SrCuBi intermetallic (No. 129) / PBEsol+D3 / N(E) within ~0.4 eV of E_F 0.179 states/eV per atom
sodium silver fluoride (NaAgF2) (No. 194) / r2SCAN / calculated largest energy gap near the Fermi level 1.982 eV / calculated energy separation between the highest filled and lowest empty states 1.982 eV
Ba8CuGa2 intermetallic (No. 12), (110) surface, 10.8 Å film / PBEsol / calculated E_g 0.00 eV
Nb5Si3 (Fmmm), Ir substituting for Nb (site 1 of 3), 1 in 20 / AM05 / N(E) within ~0.4 eV of E_F 0.476 states/eV per atom
Au2Ga2Sb (P63/mmc) / PBEsol / lowest optical-branch frequency at the BZ center (negative for an imaginary mode) 26.68 cm^-1
La3Cu intermetallic (No. 44), neutral Cu-site vacancy (V_Cu), 36-atom cell, La-rich / HSE06 (remark: doubtful: it includes the strain energy of another functional's geometry) / ΔE_f 0.51 eV
CoNi3 intermetallic (No. 123) / PET-OMat-S (machine-learned potential) / formation enthalpy -0.01 eV per atom
ordered Cd0.8Zn0.2Se(11-20) surface (No. 160), 8.5 Å film / r2SCAN+D3(BJ) (remark: doubtful: it includes the strain energy of another functional's geometry) / E_surf 0.45 J/m^2
PdCuZnAl intermetallic (No. 99) / MACE-MPA-0 (machine-learned potential) / incompressibility 122 GPa
yttrium copper silicide (Y3Cu4Si2) (No. 12), (001) surface, 15.3 Å film / HSE06 (remark: doubtful: the cells may differ in a second way, such as a distortion that only some of them made, so their differences needn't come from the stated change) / N(E) within ~0.2 eV of E_F 0.367 states/eV per atom
zinc molybdenum oxide (Zn3Mo2O9) (No. 11), As-for-Mo substitution (As_Mo) (site 2 of 2), 1 in 4 / HSE06 (remark: doubtful: it includes the strain energy of another functional's geometry) / substitutional energy 5.21 eV
Ba2N2F (C2/c), (010) surface, 8.2 Å film / r2SCAN / VBM depth below vacuum 1.25 eV